crystal & space group & system & functional & remark & result & experiment \\
\hline
FeB-type titanium monosilicide (010) & - & 5.5 Å thick layer & PW91 & - & workfunction 3.93 eV & - \\
Mg₂TiGeO₆ & R3 & - & MACE-MPA-0 (machine-learned potential) & - & isotropic shear modulus μ (Hill approximation) 82.33 GPa; aggregate Young's modulus Y (VRH) 210.4 GPa; ω_max(Γ) of the simulation cell 684.3 cm⁻¹; mixing enthalpy with respect to R3̄ MgTiO₃ and R3̄ MgGeO₃ 27.67 meV per atom; Poisson's ratio (Voigt–Reuss–Hill average) 0.278; polycrystalline P-wave velocity 7.932 km s⁻¹ & - \\
Bi₃SbTe₆ & Cm & freestanding sheet, 2-layer-thick film & HSE06@PBE & - & calculated Eg^dir 0.924 eV & - \\
YNi₂Si₂ (100) & I4/mmm & 7.9 Å thick layer & PBEsol & - & surface formation energy 2.02 J/m2 & - \\
TiZrGe2Si2 & F222 & - & r2SCAN & - & V/N 16.2 Å³/atom & - \\
Mg3La & Fm-3m & - & r2SCAN & - & density of states within about 0.4 eV of the Fermi energy 0.437 states/eV per atom; isotropic shear modulus μ (Hill approximation) 28.74 GPa; aggregate Young's modulus Y (VRH) 69.14 GPa; C11 63.78 GPa; C12 26.34 GPa; C44 38.30 GPa & - \\
MgTe (magnesium telluride) & Cmc2₁ & ε_biaxial = +1.5%, strain plane (101̄0) & HSE06@PBE & - & calculated largest eigenvalue gap in the neighborhood of the Fermi level 3.020 eV; calculated energy separation between the highest filled and lowest empty states 3.020 eV & unstrained MgTe (phase not stated): band gap = 3.6 eV \\
ordered Mg₀.₂₅Zn₀.₇₅O & P3m1 & neutral Zn vacancy (VZn) (site 4 of 6), 48-site supercell & PBEsol & - & average nearest-neighbor outward relaxation at the defect site 0.238 angstrom; maximum host-atom displacement Δr_max 0.242 angstrom & - \\
Ti₂InN₃ & P3̄m1 & - & MACE-MPA-0 (machine-learned potential) & - & V/N 10.7 Å³/atom & - \\
cotunnite-type SnCl2 & Pnma & Sb substituting for Sn, 1 in 8 & HSE06@PBE & - & calculated largest eigenvalue gap in the neighborhood of the Fermi level 1.651 eV; calculated energy separation between the highest filled and lowest empty states 1.496 eV; net spin magnetic moment per cell 1 μ_B; max. atomic spin moment ms 0.314 μ_B & undoped SnCl2 (Pnma): band gap = 3.9 eV \\
B20 nickel monosilicide (001) & - & 6.7 Å thick layer & r2SCAN & - & workfunction 4.68 eV & NiSi (Pnma): work function = 4.82 eV \\
Sc₄AlInN₆ & Cmmm & neutral N vacancy (VN) (site 1 of 4), pure-element reservoirs, 24-atom supercell & PBE & - & energy of formation 1.77 eV & - \\
Li₂BiNbO₆ & R3̄ & - & HSE06@PBE & - & calculated VBM–CBM gap 2.71 eV & - \\
α-caesium chloride (110) & - & 5.6 Å thick layer & r2SCAN & - & average nearest-neighbor distance 3.496 angstrom; extent of the slab's atomic coordinates along the surface normal 2.847 angstrom; separation of the closest pair of atoms 3.496 angstrom & - \\
NaSnP & P63mc & (11-20) surface, 7.7 Å film & r2SCAN & - & valence band maximum below the vacuum level 3.82 eV & - \\
InScGaN₃ & Cm & - & LDA & - & effective mass of electrons 0.30 m_0 & - \\
YSc₂N₃ & Immm & - & PBE & - & V/N 12.6 Å³/atom & - \\
AlBN₂ (112̄0) & P3m1 & 7.1 Å thick layer & PBEsol & - & electron affinity 2.55 eV & - \\
HfZrO4 & Pban & neutral Hf vacancy, 24-atom cell & PBE & - & net spin magnetic moment per cell 4 μ_B; max. atomic spin moment ms 0.572 μ_B & - \\
LiTa₂S₄ & - & neutral Ta vacancy (VTa) in a sheet, 28-site supercell & RPBE & doubtful & workfunction 5.75 eV & - \\
Zr₂Ge₂PCl & P4mm & Sn replacing Ge (SnGe), 1/8 substitution & PBE & - & a 3.727 angstrom; c-axis length 8.117 angstrom; mean distance between the dopant and its 8 nearest neighbours 2.825 angstrom; ΔV/V (per-atom volumes) 1.902 % & - \\
zinc-blende CdTe & F-43m & (110) surface, 6.8 Å film & HSE06@PBE & - & calculated Eg^dir 2.277 eV & bulk CdTe (β, F-43m): band gap = 1.44 eV (300 K) \\
LaPdGa₃ (100) & I4̄m2 & 6.3 Å thick layer & LDA & - & average nearest-neighbor distance 2.604 angstrom; extent of the slab's atomic coordinates along the surface normal 4.873 angstrom; separation of the closest pair of atoms 2.408 angstrom & - \\
Ba₂MnFeO₆ & P4/mmm & - & PBEsol & - & bulk modulus B 159 GPa & - \\